Simulation summary

According to rev-vdW-DF2, the band of the symmetric C-H stretch of CH3 bonded to N (3 modes per cell) at the reacting site after the step Si-H* + Hf(NEtMe)4 → Si-Hf(NEtMe)3* + HNEtMe on Si(100)-(2×1), with one H on each dimer atom (1.2 nm² cell) (remark: not checked against measurements; the product may have lower forms) has an integrated IR absorption intensity per cell, polarised along the surface normal of 10 km/mol.

According to r2SCAN+rVV10, the band of the rock of CH3 bonded to C (the 2nd highest in wavenumber of 3 such; 3 modes per cell) at the reacting site after the step O-H* + Hf(NEtMe)4 → O-Hf(NEtMe)3* + HNEtMe on Ge(100)-(2×1) surface made up of H–Ge–Ge–OH dimers with all OH groups on one side of the row (1.3 nm² cell) (remark: not checked against measurements; this method's intensities are noisy on Si and Ge, and weak ones by twofold or more; the product may have lower forms) has an integrated IR absorption intensity per cell, polarised along the surface normal of 17 km/mol.

According to rev-vdW-DF2, the band of the O-H stretch of OH bonded to two Hf (the 3rd highest in wavenumber of 3 such; one mode per cell) on amorphous HfO2 with 6.7 OH per nm² (1.2 nm² cell) (remark: not checked against measurements; one small patch, and a learned potential made the glass) has an integrated IR absorption intensity per cell, polarised along the surface normal of 4.3 km/mol.

At the r2SCAN+rVV10 level, the band of the symmetric N-H stretch of weakly hydrogen-bonded NH2 bonded to Al (6 modes per cell) at the reacting site before the step N-H* + HfCl4 → N-HfCl3* + HCl on NH2/H-terminated AlN(10-10) (one NH2 on each surface Al, one H on each surface N) (0.9 nm² cell) (remark: not checked against measurements) shows an integrated IR absorption intensity per cell, polarised along the surface normal of 1.3 km/mol.

At the PBEsol level, the band of the symmetric N-H stretch of hydrogen-bonded NH2 bonded to Si (one mode per cell) at the reacting site after the step N-H* + HfCp(NMe2)3 → N-Hf(C5H5)(NMe2)2* + HNMe2 on (0001) face of beta-Si3N4 carrying 6.0 NH2 sites and 6.0 NH sites per nm² (1.5 nm² cell) (remark: not checked against measurements; the product may have lower forms) shows an integrated IR absorption intensity per cell, polarised along the surface normal of 29 km/mol.

According to r2SCAN+rVV10, the band of the C-H stretch of CH bonded to two C and Ru (the lower in wavenumber of 2 such; 2 modes per cell) at the reacting site after the step aniline → NHPh* + H* (aniline dissociates at a bond to H) on uncovered (0001) face of ruthenium (1.0 nm² cell) (remark: not checked against measurements; the product may have lower forms) has an integrated IR absorption intensity per cell, polarised along the surface normal of 0.3 km/mol.

At the PBEsol level, the band of the torsion of OH2 bonded to Ga (mixed with the torsion of OH bonded to Ga; the 3rd highest in wavenumber of 3 such; one mode per cell) on GaN(0001) covered by 3/4 ML OH + 1/4 ML H2O at Ga atop sites (1.0 nm² cell) (remark: not checked against measurements; the slab has an unscreened polarization field) shows an integrated IR absorption intensity per cell, polarised along the surface normal of 0.4 km/mol.

At the rev-vdW-DF2 level, the band of the Hf-H stretch of HfH bonded to five C, N and O (one mode per cell) at the reacting site after the step O-Hf(C5H5)(NMe2)2* → O-HfH(C5H5)(NMe2)* + MeN=CH2 (earlier: HfCp(NMe2)3 binds at O-H and loses NMe2 as HNMe2) on α-cristobalite SiO2(101) surface with 4.9 single silanol groups per nm² (1.6 nm² cell) (remark: not checked against measurements; the product may have lower forms) shows an integrated IR absorption intensity per cell, polarised along the surface normal of 110 km/mol.

According to PBEsol, the band of the Ga-O stretch of OH bonded to Ga (the highest in wavenumber of 3 such; 4 modes per cell) on hydroxyl-terminated beta-Ga2O3(010) with 5.8 terminal and 5.8 bridged OH per nm² (1.4 nm² cell) (remark: not checked against measurements) has an integrated IR absorption intensity per cell, polarised along the surface normal of 71 km/mol.

At the r2SCAN+rVV10 level, the band of the rock of SiH3 bonded to Si (mixed with the motion of the slab's own bonds; 4 modes per cell) at the reacting site after the step Si2H6(g) → SiH3* + SiH3* (at the two atoms of one dimer (bare Si and bare Si)) on otherwise H-saturated 2×1 Si0.25Ge0.75(001) surface (2.5 nm² cell) (remark: not checked against measurements; this method's intensities are noisy on Si and Ge, and weak ones by twofold or more; the product may have lower forms) shows an integrated IR absorption intensity per cell, polarised along the surface normal of 0.4 km/mol.

At the r2SCAN+rVV10 level, the band of the O-H stretch of weakly hydrogen-bonded OH bonded to three Mg (3 modes per cell) at the reacting site after the step O-H* + SiMe3(NMe2) → O-SiMe3* + HNMe2 on hydroxylated MgO(111), with 13.1 bridging OH per nm² (0.9 nm² cell) (remark: not checked against measurements; the product may have lower forms) shows an integrated IR absorption intensity per cell, polarised along the surface normal of 80 km/mol.

According to r2SCAN+rVV10, the band of the Mo-O stretch of O bonded to Al and Mo (mixed with the bend of OH bonded to Mo; one mode per cell) at the reacting site after the step O-MoF5* + H2O → O-MoF4(OH)* + HF (earlier: MoF6 binds at O-H and loses F as HF) on hydroxylated α-Al2O3(0001) with a bridging OH density of 15.3 nm⁻² (1.4 nm² cell) (remark: not checked against measurements; the product may have lower forms) has an integrated IR absorption intensity per cell, polarised along the surface normal of 150 km/mol.

At the PBEsol level, the band of the bend of SiH bonded to two Cl and Si (the lower in wavenumber of 2 such; one mode per cell) at the reacting site after the step SiH2Cl2(g) → SiHCl2* + H* (at the two atoms of one dimer (bare Si and bare Si)) on clean Si0.75Ge0.25(001)-2×1 (2.4 nm² cell) (remark: not checked against measurements; the product may have lower forms) shows an integrated IR absorption intensity per cell, polarised along the surface normal of 66 km/mol.

At the PBEsol level, the band of the antisymmetric deformation of CH3 bonded to Si (6 modes per cell) at the reacting site after the step O-H* + SiMe3(NMe2) → O-SiMe3* + HNMe2 on hydroxylated bixbyite-type In2O3(111) (3.4 bridging OH nm⁻²) (1.8 nm² cell) (remark: not checked against measurements; the product may have lower forms; rough, from few k-points) shows an IIR per cell (in-plane, x + y) of 10 km/mol.

At the r2SCAN+rVV10 level, the band of the bend of OH bonded to two Sr (mixed with the skeletal bend at OH bonded to two Sr and Ti; 5 modes per cell) on hydroxylated tetragonal SrTiO3(001), SrO-ended, with 3.3 OH that bridge two Sr and 3.3 lattice OH per nm² (1.2 nm² cell) (remark: not checked against measurements; the real surface's full reconstruction is left out) shows an integrated IR absorption intensity per cell, polarised along the surface normal of 0.1 km/mol.

According to rev-vdW-DF2, the band of the antisymmetric deformation of SiH3 bonded to Si (4 modes per cell) at the reacting site after the step Si2H6(g) → SiH3* + SiH3* (at the two atoms of one dimer (bare Si and bare Si)) on otherwise H-saturated 2×1 Si0.5Ge0.5(001) surface (2.5 nm² cell) (remark: not checked against measurements; the product may have lower forms) has an integrated IR absorption intensity per cell, polarised along the surface normal of 5.4 km/mol.

At the rev-vdW-DF2 level, the band of the Si-N stretch of NH2 bonded to Si (mixed with the motion of the slab's own bonds; antisymmetric Si-N stretch of NH bonded to two Si; 3 modes per cell) on amorphous Si2N2O with 1.7 NH2, 3.4 OH and 3.4 NH per nm² (1.2 nm² cell) (remark: not checked against measurements; one small patch, and a learned potential made the glass) shows an integrated IR absorption intensity per cell, polarised along the surface normal of 67 km/mol.